Simulation summary

crystal & space group & case & functional & remark & result \\
\hline
intermediate of the gas-phase ligand exchange Co(tmeda)Cl2 + BH3 → CoH(tmeda)Cl + BH2Cl & - & quartet, with both the old and the new bonds; tmeda: tetramethylethylenediamine & PW6B95-D3(BJ)//ωB97X-D3(BJ) & not checked against measurements & enthalpy at 298 K relative to the separated reactants -81.5 kJ/mol \\
substrate-free film with 6 layers of cations cut parallel to (-201) from a theta-phase Al2O3 crystal (C2/m) & - & indexed with a = 11.8 Å, b = 2.9 Å, c = 5.6 Å, no adsorbates & one-shot HSE06 on r2SCAN+rVV10 orbitals and geometries & not checked against measurements; the k-mesh can miss a band edge & electron affinity (from the bulk band edge, mean of both faces) 2.54 eV \\
amorphous InGaZnO4 (cooled at 3 K/ps) & - & H atom (of a hydroxyl; nearest O at 0.993 and 1.71 Å; its O has Ga at 1.97 Å (which has 4 O), In at 2.23 Å (5 O), In at 2.58 Å (6 O)) at interstitial H (charge -1; as a hydroxyl; nearest metals Ga at 2.3 Å, Ga at 2.5 Å, In at 2.7 Å, In at 2.9 Å and Ga at 2.9 Å) & LAK on r2SCAN geometries & such values missed their lab check, which had only other elements; a learned potential made the glass; it may ionize in a larger cell; metals trap two of the electrons, and in HSE06 such forms are almost never as stable as charge +1; includes a lasting rearrangement of the glass & quadrupole coupling C_Q of ²H 0.213 MHz; field-gradient asymmetry η 0.09 \\
the gas-phase dissociation SiH2(OtBu) → SiH2 + OtBu & - & - & B2GP-PLYP-D3(BJ)//ωB97X-D3(BJ) & not checked against measurements & bond dissociation energy at 0 K 3.89 eV \\
SiF2CH3(a) → CH3(a) + SiF2(a) at the Si-terminated NbSi2(10-12) surface & - & - & rev-vdW-DF2 & this method missed its lab check & activation barrier from the adsorbed reactant 0.85 eV \\
the aqueous equilibrium [FeF(H2O)5]²⁺ + F⁻ ⇌ [FeF2(H2O)4]⁺ + H2O & - & - & PBE0-D3(BJ)/SMD//B3LYP-D4 with no outer waters & the same calculation in ωB97M-V/SMD missed its lab check; the method's mean absolute error on like measurements is 8.8 log units & log10 of the binding constant at 25 °C 22.7 \\
B3 aluminum arsenide & - & silicon-oxygen pair (Si_Al–O_As), charge +1, C3v symmetry, local vibrational mode: the 3rd highest of 5, in a phonon gap & HSE06 at r2SCAN's lattice & its lab check passed, but had no case like this & harmonic wavenumber (64-site cell, one k-point) 269 cm-1 \\
adsorbed CH3F on a fluorinated monoclinic HfO2 (-111) surface carrying 18.3 F atoms per nm² & - & molecularly adsorbed at 0.76 per nm² & HSE06-D3//r2SCAN+rVV10 & not checked against measurements; the surface is metastable, as it has a lower form; a bond of the surface opens & adsorption energy (negative if bound) -0.63 eV \\
amorphous multicomponent oxide with In, Ga and Zn cations in a mole ratio of 10:1:1 & - & O atom (bonded to 4 In; 3.55 Å from the defect) at interstitial H (charge +1; as a hydroxyl; nearest metals Zn at 2.4 Å, In at 2.6 Å, Ga at 2.6 Å, In at 2.7 Å and In at 2.8 Å) & DFT-r2SCAN & not checked against measurements; a learned potential made the glass; without the cell's charged background, about 0.2 eV higher per unit of positive charge; with the core hole its sign may differ & initial-state O 1s binding-energy shift (relative to its element's mean in the defect-free film) 0.48 eV; initial-state O 1s binding-energy shift (relative to the same atom without the defect) 0.04 eV \\
complex of Ga(CH3)2I with Al(CH3)I2 formed when Ga(CH3)3 and AlI3 exchange ligands in the gas phase & - & singlet state & ωB97X-D3(BJ) & - & Al-C distance (bond that the reaction forms) 1.93 Å; Al-C Mayer bond order (bond that the reaction forms) 1.17 \\
amorphous multicomponent oxide with In, Ga and Zn cations in a mole ratio of 2:3:1 & - & In atom (bonded to 5 O; 3.06 Å from the defect) at interstitial H (charge -1; as H on metal; nearest metals In at 1.8 Å, Ga at 1.8 Å, Zn at 2.8 Å, Ga at 3.0 Å and In at 3.1 Å) & DFT-r2SCAN & not checked against measurements; a learned potential made the glass; usually not the lowest form at this charge; without the cell's charged background, about 0.2 eV higher per unit of positive charge; with the core hole its sign may differ & initial-state In 1s binding-energy shift (relative to its element's mean in the defect-free film) 0.01 eV; initial-state In 1s binding-energy shift (relative to the same atom without the defect) -0.25 eV \\
gaseous Rh(acac) & - & name: (acetylacetonato)rhodium & ωB97X-D3(BJ) & a ground state's spin is unsure & zero-point energy 3.082 eV \\
wurtzite beryllia & - & hydrogen-vacancy pair (H_i–Va_O), ground-state structure at each charge state q & DFT-HSE06 & not checked against measurements & lowest principal value of the elastic dipole (positive if it expands the crystal) (charge -1, Fermi level at the valence band top) 2.3 eV; middle principal value of the elastic dipole (positive if it expands the crystal) (charge -1, Fermi level at the valence band top) 4.7 eV; highest principal value of the elastic dipole (positive if it expands the crystal) (charge -1, Fermi level at the valence band top) 7.7 eV \\
reaction between surface-bound NH and O that leaves OH and N adsorbed on a δ-Ni2Si(100) surface terminated by nickel (Miller indices for b < a < c) & - & - & rev-vdW-DF2 & not checked against measurements & reaction energy (each species adsorbed separately) 0.43 eV \\
InGaZnO4 (R3m) containing 3.1×10²¹ cm⁻³ of W_Ga defects (25% of Ga sites) & - & Ga and Zn on separate crystal planes, periodically arranged neutral dopants, cell fixed to the undoped r2SCAN one, site point group m, spin-orbit interaction omitted & HSE06 on r2SCAN geometries & this method missed its lab check; another form is close in energy, and other methods may prefer it; dopant states pin the Fermi level, so the carrier count is an estimate & rise of the absorption edge (undoped host with as many electrons in rigid bands) 0.653 eV; optical effective mass (undoped host with as many electrons in rigid bands) 0.332 m_e; unscreened plasma energy (undoped host with as many electrons in rigid bands) 1.24 eV \\
gas-phase oxidative addition WCp2 + Si2H6 → W(SiH3)2Cp2 & - & - & r2SCAN-D4//ωB97X-D3(BJ) & the same calculation in ωB97M-V missed its lab check on transition metals' reaction enthalpies; strong spin-orbit coupling is left out & reaction enthalpy at 298 K -208.0 kJ/mol \\
amorphous multicomponent oxide with In, Ga and Zn cations in a mole ratio of 3:1:2 & - & O atom (bonded to 1 In, 1 Ga and 1 Zn at 1.86 to 2.13 Å), quenched structure 1, no defects & LAK on r2SCAN geometries & such values missed their lab check; a learned potential made the glass & quadrupole coupling C_Q of ¹⁷O 3.59 MHz \\
Hf substituting for Al at the 180° domain wall on (10-10) in wurtzite AlN & - & zigzag IDB*, defect charge +1 e, 1 defect/93 Å² of domain wall, wall constrained to stay flat while moving & r2SCAN+rVV10 & not checked against measurements; uncorrected for its images' field, which can attract the wall & barrier for the wall to step through the defect (easier direction) 2.855 eV; barrier for the wall to step through the defect (harder direction) 2.887 eV; highest overall climb for the wall to pass the defect (easier direction) 3.179 eV; highest overall climb for the wall to pass the defect (harder direction) 3.192 eV \\
C15 LaOs2 & - & r2SCAN-relaxed structure & DFT-HSE06 & - & mean Fermi velocity 5.11 ×10⁵ m/s \\
a-Si3N4 surface model with 4.3 NH2 sites and 4.3 NH sites per nm² & - & etch step (*N)2(*NH)Si(NH2) + HF(g) → (*N)2SiF(NH2)···*NH2 (HF adding across the Si-N back bond (to *NH), with a neighbouring group of the surface as the proton's relay), at the Si that starts bonded to N at 1.71, N at 1.71, N at 1.81 and N at 1.85 Å, 1.16 nm² cell & r2SCAN+rVV10 & this method missed its lab check on barriers; a higher saddle may lie on the way; its edge-sharing tetrahedra may be unusually reactive; one patch of a glass that a learned potential made; one site of one small amorphous model; other bonds change too; the saddle covers only a later part of the step; the saddle covers only part of the step; the surface is metastable, as it has a lower form & reverse barrier 3.58 eV \\
PtAl2 (platinum dialuminide) & Fm-3m, no. 225 & N_i diffusion, exposed to NH3 and H2 at 1 bar each, extrapolated from infinite dilution, ignoring compound formation & PBEsol + harmonic transition-state theory on rescaled r2SCAN geometries and vibrations & not checked against measurements; a lower, broken-up form of the interstitial isn't counted & log10 of the permeability in atoms/(m s) (100 °C) -9.7; log10 of the permeability in atoms/(m s) (400 °C) 5.4; log10 of the permeability in atoms/(m s) (800 °C) 12.6 \\
stack of α-In2Se3-type Ga2Se3 (fourfold side up), α-In2Se3-type Ga2Se3 (fourfold side up) and α-In2Se3-type Ga2Se3 (fourfold side down) (bottom to top) in AcBbA BaCcB CaAbC stacking & - & sites labeled bottom to top, uppercase for anions and lowercase for cations & optB86b-vdW & not checked against measurements; rough, as the gap is nearly or fully closed & interlayer binding energy (per interface) 19.26 meV/Å²; electrostatic potential step (vacuum above minus below) 703.3 mV; out-of-plane 2D polarization (positive upward) 6.227 pC/m \\
Ni/Si-terminated NiSi(111) with adsorbed cyclo-C(CH2CH3)(SiI3)CHCHCHCH & - & - & rev-vdW-DF2 & - & zero-point energy change on adsorption 0 eV; net Bader charge on the adsorbate -1.94 e; work function change on adsorption (one adsorbate per 1.54 nm²) 0.13 eV; highest harmonic wavenumber of the adsorbate 3040 cm-1 \\
bare W(110) & - & one impact of a neutral 5 eV F atom, incident along the normal, aimed at a point 0.1 Å from the highest W atom, on a line that passes 0.10 Å from W at the top and 1.48 Å from W 2.1 Å below the top, slab at 0 K & r2SCAN molecular dynamics & one trajectory, not a mean & greatest depth of the F (below the host's highest atom, negative above it) -1.39 Å; closest approach of the projectile to any W atom 1.38 Å \\
the aqueous equilibrium [Pd(H2O)4]²⁺ + NH3 ⇌ [Pd(NH3)(H2O)3]²⁺ + H2O & - & - & ωB97M-V/SMD//B3LYP-D4 with 12 explicit outer waters & this method missed its lab check; the method's mean absolute error on like measurements is 1.8 log units; a structure keeps a stray imaginary mode & log10 of the binding constant at 25 °C 10.3; standard Gibbs energy of reaction at 25 °C -58.7 kJ/mol \\
gas-phase ligand exchange Ru(CH3)Cp(CO)2 + BH3 → RuHCp(CO)2 + BH2CH3 & - & - & transition-state theory with Eckart tunneling on r2SCAN-D4//ωB97X-D3(BJ) & not checked against measurements & log10 of the rate constant in cm³ molecule⁻¹ s⁻¹ (100 °C, high-pressure limit) -24.4; log10 of the rate constant in cm³ molecule⁻¹ s⁻¹ (200 °C, high-pressure limit) -22.1; log10 of the rate constant in cm³ molecule⁻¹ s⁻¹ (300 °C, high-pressure limit) -20.6; log10 of the rate constant in cm³ molecule⁻¹ s⁻¹ (400 °C, high-pressure limit) -19.5 \\
Ce-substituted Pca2₁ ZrO2, 12.5% of cation sites & - & (001) film, -2% biaxial strain, Zr28Ce4O64 SQS cell, single domain, axis 1 = long axis, axis 3 ∥ P (fluorite reference) & r2SCAN+rVV10 & not checked against measurements & elastic constant C11 411 GPa; elastic constant C22 384 GPa; elastic constant C33 404 GPa; elastic constant C23 152 GPa; elastic constant C13 144 GPa; elastic constant C12 189 GPa \\
Zn and Hf co-doped wurtzite Al0.67Sc0.33N (8.33% and 8.33% of cation sites, respectively) & - & cell and ions relaxed to zero stress, one Al24Sc16Hf4Zn4N48 SQS cell, single ferroelectric domain & DFT (LDA) & the same calculation in r2SCAN+rVV10 missed its lab check; uncertain, as one strain is very soft; functionals disagree widely & piezoelectric constant d33 214.4 pm/V \\
hydroxylated anatase TiO2(001) surface (4.7 terminal OH/nm²) & - & In atom (in C2H6In; bonded to 2 C, and to 2 O of the surface) of the adsorbed product of the step O-H* + InMe3 → O-InMe2* + CH4, adsorbed at an areal density of 0.78/nm² & HSE06 ΔSCF on r2SCAN+rVV10 geometries & its lab check passed, but had no case like this; the real surface's full reconstruction is left out; its calibration, in a metal, may not carry over; the product may have lower forms & core-level In 3d5/2 binding energy (from the vacuum level of the adsorbate-free surface, calibrated to one measured line) 450.03 eV \\
the gas-phase silylation TaCl5 + SiH2Cl2 → Ta(SiHCl2)Cl4 + HCl & - & - & ωB97X-D3(BJ) & - & activation entropy at 298 K and 1 bar (from separated reactants, singlet path) -162.5 J/(mol K); zero-point contribution to the activation enthalpy (from separated reactants, singlet path) -5.1 kJ/mol \\
gas-phase EI fragmentation InF3(CO) + e⁻ → [InF2(CO)]⁺ + F + 2e⁻ & - & - & B2GP-PLYP-D3(BJ)//ωB97X-D3(BJ) & not checked against measurements & thermochemical threshold energy at 0 K 12.82 eV \\
*CH2NH2 → *CHNH2 + *H over Mo(111) & - & - & rev-vdW-DF2 & this method missed its lab check & activation barrier from the adsorbed reactant 0.63 eV \\